Q: What does AM05 give for the (100) surface of Rb2PdH4 (I4/mmm) (6.0 Å film)?
A: The ionisation energy is 4.13 eV.

Q: What does GGA-PBEsol give for the (100) surface plane of TaHfVO6 (#102) (4.7 Å thick)?
A: The ionisation energy is 4.30 eV.